Ca-doped SrHfO3 perovskite (2 Ca replacing Sr per 8 f.u.), one SQS realization, zero-stress geometry, s.g. P21/m by r2SCAN+rVV10 (remark: not checked against measurements) -> fraction of O character at the top of the valence band 0.93, fraction of Hf character at the top of the valence band 0.05, fractional contribution of hafnium to the conduction band edge 0.83, fractional contribution of strontium to the conduction band edge 0.09, fractional contribution of oxygen to the conduction band edge 0.07
anatase TiO2 with 1 Sn for Ti in 8 formula units, (001) film at +2% biaxial strain, space group P2 by r2SCAN+rVV10 (remark: not checked against measurements) -> fraction of O character at the top of the valence band 0.97, fractional contribution of titanium to the conduction band edge 0.98
rutile cell of 8 TiO2 formula units with 2 Ti replaced with Y and 1 O atom removed, coherent epitaxial (101) film on MoO2, most stable of the arrangements tested, P1 structure by r2SCAN+rVV10 (remark: not checked against measurements) -> fraction of O character at the top of the valence band 0.99, fractional contribution of titanium to the conduction band edge 0.93, fractional contribution of oxygen to the conduction band edge 0.05
anatase-phase TiO2 in which tin replaces 4 of the titanium atoms in 8 formula units, SG P2221, 1 SQS cell, unstressed by r2SCAN+rVV10 (remark: not checked against measurements) -> fraction of O character at the top of the valence band 0.96, fractional contribution of titanium to the conduction band edge 0.98
layered Ruddlesden-Popper perovskite Sr5Ti4O13, (001) film clamped to the lattice of SrVO3, space group Ccce by r2SCAN+rVV10 (remark: not checked against measurements) -> fraction of O character at the top of the valence band 0.96, fractional contribution of titanium to the conduction band edge 0.95
layered perovskite Sr2TiO4 (Ruddlesden-Popper type) with Ba occupying 4 of the Sr sites in every 4 formula units, lowest-energy arrangement identified, zero stress, space group P4/nmm by r2SCAN+rVV10 (remark: not checked against measurements) -> fraction of O character at the top of the valence band 0.95, fractional contribution of titanium to the conduction band edge 0.96
perovskite SrTiO3 with 1 C for Ti in 8 formula units, stress-free, space group P1 by r2SCAN+rVV10 (remark: not checked against measurements) -> fraction of O character at the top of the valence band 0.98, fractional contribution of titanium to the conduction band edge 0.94
TiO2 in the rutile structure, (110) film strained 50% of the way to the lattice of RuO2, space group Cmm2 by r2SCAN+rVV10 (remark: not checked against measurements) -> fraction of O character at the top of the valence band 0.99, fractional contribution of titanium to the conduction band edge 0.96
SrTiO3 crystallized in a perovskite lattice, monoclinic Cc structure, (111) film constrained to the BaSnO3 lattice by r2SCAN+rVV10 (remark: not checked against measurements) -> fraction of O character at the top of the valence band 0.98, fractional contribution of titanium to the conduction band edge 0.83, fractional contribution of oxygen to the conduction band edge 0.13
rutile TiO2 with 1 Ca for Ti and 2 F for O in 16 formula units, lowest arrangement found, stress-free, space group P1 by r2SCAN+rVV10 (remark: not checked against measurements; the rutile cell can't hold a distortion that may lower it) -> fraction of O character at the top of the valence band 0.97, fractional contribution of titanium to the conduction band edge 0.97
Zr-doped SrTiO3 perovskite (1 Zr replacing Ti per 4 f.u.), P4 film in (001) orientation, strained -3% along both in-plane directions by r2SCAN+rVV10 (remark: not checked against measurements; for one orientation of the dopants) -> fraction of O character at the top of the valence band 0.97, fractional contribution of titanium to the conduction band edge 0.96
TiO2:Pb,H (rutile, 1 Pb_Ti + 2 H_i in 8 f.u.), minimum-energy configuration among those examined, no residual stress, sp. gr. Cm by r2SCAN+rVV10 (remark: not checked against measurements) -> fraction of O character at the top of the valence band 0.53, fraction of Pb character at the top of the valence band 0.31, fraction of Ti character at the top of the valence band 0.16, fractional contribution of titanium to the conduction band edge 0.96
anatase phase of TiO2, (001) layer lattice-matched to SrRuO3 by in-plane strain, P41212 symmetry by r2SCAN+rVV10 (remark: not checked against measurements) -> fraction of O character at the top of the valence band 0.97, fractional contribution of titanium to the conduction band edge 0.92, fractional contribution of oxygen to the conduction band edge 0.08
(001) MgO/BeO superlattice in the rock-salt structure, 5/1 cation-layer period, stress-free, P21 symmetry by r2SCAN+rVV10 (remark: not checked against measurements; functionals give different space groups) -> fraction of O character at the top of the valence band 0.97, fractional contribution of oxygen to the conduction band edge 0.49, fractional contribution of magnesium to the conduction band edge 0.37, fractional contribution of beryllium to the conduction band edge 0.14
SrSnO3 crystallized in a perovskite lattice, coherent (110) layer, biaxial misfit strain u_m = +2%, Pnma phase by r2SCAN+rVV10 (remark: not checked against measurements) -> fraction of O character at the top of the valence band 0.95, fractional contribution of oxygen to the conduction band edge 0.51, fractional contribution of tin to the conduction band edge 0.45
a (110) superlattice of perovskite SrTiO3 and LaAlO3, 2 and 2 cation planes in turn, stress-free, space group P2/m by r2SCAN+rVV10 (remark: not checked against measurements) -> fraction of O character at the top of the valence band 0.97, fractional contribution of titanium to the conduction band edge 0.87, fractional contribution of oxygen to the conduction band edge 0.10